HSE06 on r2SCAN geometries run on InGaZnO4 in the amorphous phase, O atom (bonded to 1 In, 1 Ga and 2 Zn; 3.35 Å from the defect) at an O vacancy holding one H (charge -1; as H on metal; the missing O was bonded to 1 In, 1 Ga and 1 Zn; nearest metals Ga at 1.8 Å, Zn at 2.1 Å, In at 2.6 Å, Zn at 2.7 Å and Zn at 3.3 Å) (remark: such values missed their lab check; a learned potential made the glass; it may ionize in a larger cell; metals trap two of the electrons, and in HSE06 such forms are almost never as stable as charge +1; includes a lasting rearrangement of the glass) finished: ¹⁷O QCC (C_Q) = 2.37 MHz